First-principles data

Compound, Symmetry, Method, Strong-absorption edge at α = 10 × 10⁴ cm⁻¹ [eV], Reflectance at 589 nm [%], Real part of the complex refractive index at 589 nm, Absorption index k at 589 nm, Real part of the complex refractive index at 193 nm, Absorption index k at 193 nm
SrW2S6, "C2/m, monoclinic", HSE06, 1.604, 30.50, 2.965, 1.159, 2.264, 1.462